Simulation summary

PET-MAD-S 1.6 (machine-learned potential) run on ordered Lu2Te1.5S1.5 (No. 6) (remark: doubtful: the cell and its end members may not have kept one structure) finished: alloy formation enthalpy from the P21/m parent compounds Lu2Te3 and Lu2S3 = 26.41 meV atom⁻¹